First-principles data

KH2PO3S (Cm), (100) biaxial strain, ε = +2%; PBEsol (remark: doubtful); hole mass (harmonic mean over directions) 7.454 m_e
ordered In0.25Ga0.75S (P3m1); PBE+D3; hole mass (harmonic mean over directions) 0.353 m_e
K3BiSbCl9 (P3m1); PBEsol; hole mass (harmonic mean over directions) 0.977 m_e
Cs2Pt3S2Se2 (Fmm2), (001) biaxial strain, ε = +1%; PBEsol; hole mass (harmonic mean over directions) 0.956 m_e; energy relative to the unstrained cell 1.359 meV/atom; mean in-plane stress, positive in tension 0.812 GPa